compound	symmetry	case	method	remark	result
In2Al2P3As	R3m	+3% biaxial strain in the (0001) plane	DFT-PBEsol	-	strain energy per atom 18.79 meV per atom; avg. in-plane stress (+ = tension) 4.106 GPa
tetragonal Ge2Si	I-4m2	+3% shear strain between [001] and [110]	vdW-DF-cx	-	strain energy per atom 4.009 meV per atom; tangential stress 1.923 GPa
tetragonal ordered AlP0.25As0.5Sb0.25	I-42m	+3% uniaxial strain along [100]	GFN1-xTB (tight binding)	-	strain energy per atom 3.344 meV per atom; uniaxial normal stress (compression negative) 1.685 GPa
hexagonal Ti6SeO5	P-62m	+2% biaxial strain in the (10-10) plane	GFN1-xTB (tight binding)	-	strain energy per atom 8.202 meV per atom; avg. in-plane stress (+ = tension) 5.475 GPa
orthorhombic lanthanum bismuth aluminum oxide LaBiAl2O6	Imm2	+3% uniaxial strain along [100]	DFT (LDA)	-	strain energy per atom 9.352 meV per atom; uniaxial normal stress (compression negative) 8.745 GPa
α-MgCl2	R-3m	+3.6% shear strain between [1-100] and [11-20]	PBEsol+D3	-	strain energy per atom 2.350 meV per atom; tangential stress 0.984 GPa
tetragonal gold copper aluminum selenide AuCuAl2Se4	I-4	+2.25% shear strain between [100] and [001]	SevenNet-0 (machine-learned potential)	-	strain energy per atom 0.806 meV per atom; tangential stress 0.490 GPa
hexagonal ZnTe	P6_3mc	-0.75% biaxial strain in the (10-10) plane	DFT-PBEsol	-	strain energy per atom 0.935 meV per atom; avg. in-plane stress (+ = tension) -0.720 GPa
orthorhombic Cu2CdGeS2Se2	Fmm2	-1.2% biaxial strain in the (001) plane	DFT-PBEsol	-	strain energy per atom 1.539 meV per atom; avg. in-plane stress (+ = tension) -0.991 GPa
MgCd2ZnSO3	Pm	+0.8% uniaxial strain along [010]	r2SCAN+rVV10	-	strain energy per atom 0.252 meV per atom; uniaxial normal stress (compression negative) 0.648 GPa
monoclinic sodium lithium cadmium oxide NaLiCdO2	C2/m	+1.5% biaxial strain in the (001) plane	r2SCAN+D3(BJ)	-	strain energy per atom 2.298 meV per atom; avg. in-plane stress (+ = tension) 1.920 GPa
beta-PbO	-	+1% biaxial strain in the (100) plane	optB86b-vdW	-	strain energy per atom 0.901 meV per atom; avg. in-plane stress (+ = tension) 0.920 GPa
Ruddlesden-Popper Ba2SnO4	I4/mmm	-1.6% biaxial strain in the (001) plane	rigid-ion Morse (force field)	-	strain energy per atom 5.980 meV per atom; avg. in-plane stress (+ = tension) -3.797 GPa
4H-SnS2	-	+2.25% shear strain between [1-100] and [11-20]	optB88-vdW	-	strain energy per atom 1.592 meV per atom; tangential stress 0.961 GPa
monoclinic Zn3Al intermetallic	C2/m	-2% biaxial strain in the (010) plane	r2SCAN+D4	doubtful: the k-mesh, or the interpolation on it, may be too coarse	strain energy per atom 4.322 meV per atom; avg. in-plane stress (+ = tension) -1.776 GPa
WMoS4	P-6m2	-3% uniaxial strain along [11-20]	BEEF-vdW	-	strain energy per atom 11.97 meV per atom; uniaxial normal stress (compression negative) -6.635 GPa